{"formula": "Fm-3m LaMg3(110) on Ia-3 Lu2O3(110)", "xc": "r2SCAN+rVV10 with HSE06 band edges", "remark": "this method failed a lab check: a barrier's change between two metals on one substrate", "φBn [eV]": 1.35, "φBp [eV]": 4.36}
{"formula": "In(101) on orthorhombic perovskite-type YAlO3(001)", "xc": "r2SCAN+rVV10 with HSE06 band edges", "φBn [eV]": 3.07}
{"formula": "Be on a-ZrO2", "xc": "r²SCAN", "remark": "a learned potential made the glass", "metal work function after separation from the dielectric [eV]": 4.082, "unrelaxed W_sep [J/m^2]": 2.974}
{"formula": "NiSi2 on CdSe(0001)", "xc": "r2SCAN with HSE06 band edges", "remark": "this method failed a lab check: a barrier's change between two contacts on one III–V crystal; this method failed a lab check: a barrier's change between two nitrides or other such compounds on Si or Ge", "φBn [eV]": 0.02, "φBp [eV]": 1.40}
{"formula": "Ge0.90625Si0.09375/In0.4375Ga0.5625As0.0625P0.9375 on Ge(110)", "xc": "HSE06 + spin-orbit coupling", "remark": "this method failed a lab check: barrier for electrons", "barrier height for electrons going from Ge0.90625Si0.09375 to In0.4375Ga0.5625As0.0625P0.9375 [eV]": 0.212}
{"formula": "AgZn on 4H-SiC(000-1)", "xc": "r²SCAN", "interfacial energy γ [J/m^2]": 1.80}
{"formula": "RuO2(100) (P42/mnm)/CaSnO3(100) (Pnma) interface", "xc": "r2SCAN+rVV10", "remark": "this method failed a lab check: work of separation", "separation work [J/m^2]": 2.46}
{"formula": "Si3Ge with an a-Hf0.8Ge0.2O2 overlayer", "xc": "r²SCAN", "remark": "a learned potential made the glass; this method failed its lab check", "gate dielectric density [g/cc]": 7.899, "optical dielectric constant of the insulator": 3.864}
{"formula": "Ca2Pt3O8(0001) (R-3m) on a HfS2(0001) (P-3m1) substrate", "xc": "r2SCAN+rVV10 with HSE06 band edges", "barrier height for holes going from Ca2Pt3O8 to HfS2 [eV]": 0.58, "barrier height for electrons going from HfS2 to Ca2Pt3O8 [eV]": 1.69}
{"formula": "Si(001)/Sc3Si5(11-20) heterointerface with P atoms occupying Si sites", "case": "1.12×10¹⁴ per cm²", "xc": "r²SCAN", "remark": "an idealized interface; this method failed its lab check", "electron barrier height [eV]": 0.12, "p-type SBH [eV]": 0.65}
{"formula": "PaIr3(110) (Pm-3m)/SrCuAs(10-12) (P63/mmc) interface", "xc": "r2SCAN+rVV10", "minimum distance across the interface d_min [Å]": 2.42, "interfacial dipole energy [eV]": 1.28}
{"formula": "TaTi on a-SiO2", "xc": "r2SCAN with HSE06 band edges", "remark": "a learned potential made the glass; doubtful", "φBp [eV]": 5.327}
{"formula": "NiSb2(010) (Pnnm)/Dy2O3(110) (Ia-3) interface", "xc": "r2SCAN+rVV10 with HSE06 band edges", "remark": "this method failed a lab check: a barrier's change between two metals on one substrate; 4f levels left out", "φBn [eV]": 1.91, "φBp [eV]": 3.59}
{"formula": "HfPd3 on ZnSe(001)", "xc": "r2SCAN with HSE06 band edges", "remark": "this method failed its lab check", "φBn [eV]": 0.89, "φBp [eV]": 1.40}
{"formula": "AlInP2(001) (P-4m2) [zincblende (100)]/ZnSnP2(100) (I-42d) interface, fit 3", "xc": "r2SCAN+rVV10", "closest atomic contact across the interface [Å]": 2.34}
{"formula": "BaTiO3(100) (Amm2) on a SrSnO3(010) (Pnma) substrate", "xc": "r2SCAN+rVV10 with HSE06 band edges", "barrier height for holes going from BaTiO3 to SrSnO3 [eV]": 0.43, "barrier height for electrons going from SrSnO3 to BaTiO3 [eV]": 0.37}